Computed values

C9H11ClN2O (P-1) (at 2 GPa) was studied in r²SCAN+D4 (remark: doubtful), where its hole eff. mass (directional harmonic avg.) equals 1.668 mₑ.
Al4InPSb4 (I-4, no. 82) was studied in GGA-PBEsol, where its hole eff. mass (directional harmonic avg.) equals 0.198 mₑ.
Hf4LaO14Y3 (R-3m, no. 166) (biaxially strained by -0.5% in the (0001) plane) was studied in vdW-DF2 (remark: doubtful), where its hole eff. mass (directional harmonic avg.) equals 0.801 mₑ.
CLi2N2 (I4/mmm, no. 139) (biaxially strained by +0.5% in the (001) plane) was studied in optB88-vdW, where its hole eff. mass (directional harmonic avg.) equals 1.145 mₑ, its energy relative to the unstrained structure equals 0.122 meV atom⁻¹ and its mean biaxial stress (tension positive) equals 0.328 GPa.